Calculations on La₄Ni₃CO₇ in #67 (close dopant pair) with hybrid DFT (HSE06) (remark: doubtful: it includes the strain energy of another functional's geometry) yield a defect pairing energy (negative when pairing is favourable) of -0.101 eV.
Calculations on Ba₄BO₇ in #1 (middle impurity pair) with mBEEF (remark: doubtful: it includes the strain energy of another functional's geometry) yield a defect pairing energy (negative when pairing is favourable) of -0.885 eV.
With r2SCAN+rVV10, we obtain for Ba₇Tl₁₂Zn₂S₁₄ in #1 (close dopant pair) a defect pairing energy (negative when pairing is favourable) of -0.632 eV.
With DFT (r2SCAN), we obtain for Cd4P7Te in P1 (close pair) a defect pairing energy (negative when pairing is favourable) of -1.559 eV.